Simulation summary

At the r2SCAN+rVV10 level, one Ag atom on free-standing pristine monolayer 1T-TiS2 (at the transition state for passing through) shows an E_def(sheet) of 3.20 eV.
According to r2SCAN on r2SCAN+rVV10 geometries, a slab model of the monoclinic HfO2 (001) surface (P21/c, free-standing, 6 cation layers) (2×1 cell, bare, doped with 2 Y for Hf and 1 O vacancy per 53 Å² cell, dopants in the outermost cation layer) (remark: the same calculation in r2SCAN+rVV10 missed its lab check; the doped film is only metastable with the dopants in the middle) has a segregation energy relative to the middle of the film (negative = favorable) of -1.042 eV per Y.